Calculated properties

r²SCAN predicts that KCa2BiO5 (#71) has a formation energy of -2.1 eV/atom.
GGA-PBEsol gives B7As3Sb4 (#146) a formation energy of 0.2 eV/atom.
MACE-MPA-0 (machine-learned potential) gives MgZrIrAl (#216) a formation energy of -0.6 eV/atom.
r2SCAN+rVV10 gives Na2GeSSe2 (#36) (remark: doubtful: it includes the strain energy of another functional's geometry) a formation energy of -0.9 eV/atom.
GGA-PBEsol predicts that Pb2MgZn3S6 (#6) has a formation energy of -0.7 eV/atom.
WC gives MnPt4Ni5 (#83) (remark: doubtful: it includes the strain energy of another functional's geometry) a formation energy of -0.1 eV/atom.
r²SCAN gives Ca3Hf2Se7 (#139) a formation energy of -1.6 eV/atom.
r²SCAN predicts that Ba2Zn2Ge (#15) has a formation energy of -0.3 eV/atom.